## CoGa2O4 (Imma), at 600 K
r²SCAN+U results
lattice thermal conductivity (kL): 12 W/m·K
phonon thermal conductivity of the isotopically pure crystal: 12 W/m·K
lattice thermal conductivity including grain-boundary scattering (100 nm grains): 7.1 W/m·K
thermal diffusivity of the lattice: 3.3 mm²/s
isochoric volumetric heat capacity: 3.74 MJ/(m³ K)
heat-capacity-weighted mean anharmonic linewidth relative to frequency (%): 2.9